A neutral vacancy on the Te sublattice (3-fold site) in ZrLaTe3 (space group C2/m) (30-atom supercell, elemental reference states) was studied in HSE06 (remark: doubtful: it includes the strain energy of another functional's geometry), where its defect formation energy equals 3.67 eV. A neutral vacancy on the Al sublattice (next to 4 P) in Al5NP4 (space group I-4) (30-atom supercell, elemental reference states) was studied in r²SCAN, where its defect formation energy equals 5.03 eV. Within r²SCAN, a neutral vacancy on the Ho sublattice in Cu2HoSi2 (space group I4/mmm) (25-atom supercell, elemental reference states) is found to have a defect formation energy of 4.61 eV. Within PET-OMAD-S (machine-learned potential), neutral antisite Al on the Ga sublattice (site 3 of 3) in AlGa8Sc2 (space group P4/mmm) (44-atom supercell, elemental reference states) is found to have a defect formation energy of 0.13 eV. A neutral Mg-on-Ca antisite in CaMgCu (space group Pbcm) (24-atom cell, from the pure elements) was studied in PET-OMat-S (machine-learned potential), where its defect formation energy equals 0.47 eV. Within SevenNet-l3i5 (machine-learned potential), a neutral vacancy on the O sublattice (next to 1 Hf and 2 Nb) in ordered Hf0.5Ti0.5NbO4 (space group C2) (36-atom supercell, elemental reference states) (remark: doubtful: this method may have relaxed the cell to another structure than the given one) is found to have a defect formation energy of 5.07 eV. A neutral Br vacancy (4-fold site) in KBr3 (space group R-3m) (32-atom cell, Br-rich) was studied in PBEsol, where its defect formation energy equals 1.39 eV. Within HSE06, a neutral H interstitial in In5GaS8 (space group I-4) (28-atom cell, from the pure elements) (remark: doubtful: it includes the strain energy of another functional's geometry) is found to have a defect formation energy of 0.58 eV. Neutral antisite Pt on the Mg sublattice in Pt2WMg (space group P4/mmm) (32-atom supercell, elemental reference states) was studied in r²SCAN+D3(BJ)+SOC, where its defect formation energy equals 0.24 eV. Neutral antisite Se on the Te sublattice in Hf3S2SeTe3 (space group P31m) (27-atom supercell, elemental reference states) was studied in rVV10, where its defect formation energy equals -0.77 eV. A neutral vacancy on the Ta sublattice in Ta2BaKO6 (space group Fm-3m) (30-atom supercell, elemental reference states) was studied in r²SCAN, where its defect formation energy equals 9.69 eV. Within PET-OMat-S (machine-learned potential), a neutral C interstitial in PtIr3 (space group I4/mmm) (platinum-rich, 32 atoms/cell) is found to have a defect formation energy of 1.87 eV. A neutral O vacancy (site 4 of 5) in Sn3GeO5 (space group P21) (36-atom cell, from the pure elements) was studied in SevenNet-l3i5 (machine-learned potential), where its defect formation energy equals 3.12 eV. A neutral B interstitial in AgCa2N (space group Cmcm) (32-atom supercell, elemental reference states) was studied in r²SCAN+SOC (remark: doubtful: it includes the strain energy of another functional's geometry), where its defect formation energy equals 0.41 eV. Within PET-OMat-S (machine-learned potential), a neutral S-on-Se antisite in Ba2TaS2Se2 (space group I4/mmm) (35-atom cell, from the pure elements) is found to have a defect formation energy of -0.12 eV. A neutral vacancy on the Sr sublattice in GaCuSrN (space group P4/nmm) (32-atom supercell, elemental reference states) was studied in PET-OMat-S (machine-learned potential), where its defect formation energy equals 3.98 eV. Within r²SCAN, a neutral vacancy on the C sublattice in AgIrBa2C (space group P4/mmm) (30-atom supercell, elemental reference states) is found to have a defect formation energy of 1.20 eV. Within mBEEF, a neutral vacancy on the Cs sublattice in HfAg2RbCsSe4 (space group P2) (36-atom supercell, elemental reference states) (remark: doubtful: it includes the strain energy of another functional's geometry) is found to have a defect formation energy of 3.14 eV. A neutral vacancy on the Ge sublattice (site 11 of 15) in Ge15C (space group P1) (carbon-rich, 32 atoms/cell) was studied in LDA (remark: doubtful: it includes the strain energy of another functional's geometry), where its defect formation energy equals 2.57 eV. Within PBEsol, a neutral vacancy on the Te sublattice (8-fold site) in Sc7As2Te2 (space group Imm2) (33-atom supercell, elemental reference states) is found to have a defect formation energy of 3.78 eV. A neutral O interstitial in V8Ti5 (space group R-3m) (titanium-rich, 52 atoms/cell) was studied in r²SCAN, where its defect formation energy equals -5.57 eV. Neutral antisite Al on the Co sublattice in Al5Cu3NiCo (space group P4mm) (40-atom supercell, elemental reference states) was studied in PBEsol, where its defect formation energy equals 2.13 eV. Within rev-vdW-DF2, a neutral O vacancy (site 1 of 4) in HfGe3O8 (space group P2/m) (48-atom cell, from the pure elements) (remark: doubtful: it includes the strain energy of another functional's geometry) is found to have a defect formation energy of 4.89 eV. Within r²SCAN, a neutral Mo interstitial in MoSiC2 (space group R3m) (32-atom supercell, elemental reference states) (remark: doubtful: a reported test of magnetic order or of stability may not show what is said of it) is found to have a defect formation energy of 2.46 eV.